When C2H2KN5O2 [P21/c, No. 14] is calculated with r2SCAN+rVV10, the single-crystal elastic constant C11 is 17.6 GPa, the single-crystal elastic constant C12 is 18.5 GPa, the single-crystal elastic constant C13 is 16.4 GPa, the single-crystal elastic constant C22 is 30.7 GPa, the single-crystal elastic constant C23 is 20.7 GPa and the single-crystal elastic constant C33 is 40.5 GPa.
When CrAu5 [Cmmm, No. 65] is calculated with r2SCAN, the single-crystal elastic constant C11 is 177 GPa, the single-crystal elastic constant C12 is 122 GPa, the single-crystal elastic constant C13 is 126 GPa, the single-crystal elastic constant C22 is 172 GPa, the single-crystal elastic constant C23 is 141 GPa and the single-crystal elastic constant C33 is 171 GPa.
When La8ScIn2 [Immm, No. 71] is calculated with r2SCAN, the single-crystal elastic constant C11 is 50.1 GPa, the single-crystal elastic constant C12 is 31.3 GPa, the single-crystal elastic constant C13 is 23.6 GPa, the single-crystal elastic constant C22 is 51.2 GPa, the single-crystal elastic constant C23 is 30.0 GPa and the single-crystal elastic constant C33 is 45.0 GPa.
When SrPdIn2 [Cmcm, No. 63] is calculated with r2SCAN, the single-crystal elastic constant C44 is 24.0 GPa, the single-crystal elastic constant C55 is 48.8 GPa and the single-crystal elastic constant C66 is 24.4 GPa.
We ran r2SCAN+rVV10 on AuBiSb2 [C2/m, No. 12] and found that its single-crystal elastic constant C11 is 161 GPa, its single-crystal elastic constant C12 is 37.1 GPa, its single-crystal elastic constant C13 is 37.3 GPa, its single-crystal elastic constant C22 is 86.7 GPa, its single-crystal elastic constant C23 is 63.1 GPa and its single-crystal elastic constant C33 is 75.4 GPa.
We ran r2SCAN on TaNiB3 [Cmcm, No. 63] and found that its single-crystal elastic constant C11 is 483 GPa, its single-crystal elastic constant C12 is 169 GPa, its single-crystal elastic constant C13 is 172 GPa, its single-crystal elastic constant C22 is 604 GPa, its single-crystal elastic constant C23 is 132 GPa and its single-crystal elastic constant C33 is 618 GPa.
When A15 Mo3Os [Pm-3n, No. 223] is calculated with r2SCAN, the single-crystal elastic constant C11 is 537 GPa, the single-crystal elastic constant C12 is 190 GPa and the single-crystal elastic constant C44 is 104 GPa.
When Zn3Mn9O16 [P-4m2, No. 115] is calculated with r2SCAN+U, the single-crystal elastic constant C11 is 297 GPa, the single-crystal elastic constant C12 is 89.8 GPa, the single-crystal elastic constant C13 is 111 GPa, the single-crystal elastic constant C33 is 185 GPa, the single-crystal elastic constant C44 is 63.1 GPa and the single-crystal elastic constant C66 is 35.1 GPa.
We ran r2SCAN on Ni5Rh2Ir [I4/mmm, No. 139] and found that its single-crystal elastic constant C11 is 387 GPa, its single-crystal elastic constant C12 is 143 GPa, its single-crystal elastic constant C13 is 180 GPa, its single-crystal elastic constant C33 is 307 GPa, its single-crystal elastic constant C44 is 147 GPa and its single-crystal elastic constant C66 is 80.2 GPa.
We ran r2SCAN on Zr2NiIr [Pmn21, No. 31] and found that its single-crystal elastic constant C44 is 31.2 GPa, its single-crystal elastic constant C55 is 58.0 GPa and its single-crystal elastic constant C66 is 59.1 GPa.
We ran r2SCAN on Zn3CrN4 [Pmn21] and found that its single-crystal elastic constant C11 is 260 GPa, its single-crystal elastic constant C12 is 128 GPa, its single-crystal elastic constant C13 is 111 GPa, its single-crystal elastic constant C22 is 262 GPa, its single-crystal elastic constant C23 is 109 GPa and its single-crystal elastic constant C33 is 308 GPa.
We ran r2SCAN on Sc2TiGaN [P4/mmm] and found that its single-crystal elastic constant C11 is 253 GPa, its single-crystal elastic constant C12 is 37.7 GPa, its single-crystal elastic constant C13 is 71.2 GPa, its single-crystal elastic constant C33 is 298 GPa, its single-crystal elastic constant C44 is 83.2 GPa and its single-crystal elastic constant C66 is 79.3 GPa.
When LaMg2Ge2 [I4/mmm, No. 139] is calculated with r2SCAN, the single-crystal elastic constant C11 is 129 GPa, the single-crystal elastic constant C12 is 31.8 GPa, the single-crystal elastic constant C13 is 38.6 GPa, the single-crystal elastic constant C33 is 103 GPa, the single-crystal elastic constant C44 is 32.7 GPa and the single-crystal elastic constant C66 is 50.0 GPa.
We ran r2SCAN on RbClO2 [Cmcm, No. 63] and found that its single-crystal elastic constant C44 is 8.1 GPa, its single-crystal elastic constant C55 is 5.7 GPa and its single-crystal elastic constant C66 is 12.3 GPa.
When GaWMoO6 [Pc, No. 7] is calculated with r2SCAN+U, the single-crystal elastic constant C44 is 120 GPa, the single-crystal elastic constant C55 is 119 GPa, the single-crystal elastic constant C66 is 203 GPa, the single-crystal elastic constant C15 is -7.0 GPa, the single-crystal elastic constant C25 is 2.0 GPa and the single-crystal elastic constant C35 is -3.5 GPa.
We ran r2SCAN+rVV10 on C24H18CuN2O8 [P-1, No. 2] and found that its single-crystal elastic constant C45 is 2.5 GPa, its single-crystal elastic constant C46 is -1.2 GPa and its single-crystal elastic constant C56 is -0.1 GPa.